formula & system & theory & remark & ¹⁷O quadrupolar coupling constant C_Q [MHz] \\
\hline
amorphous InGaZnO4 (cooled at 3 K/ps) & O atom (bonded to 2 In and 1 Zn at 1.87 to 2.04 Å), defect-free, quenched sample 5 & HSE06 on r2SCAN geometries & such values missed their lab check; a learned potential made the glass & 4.76 \\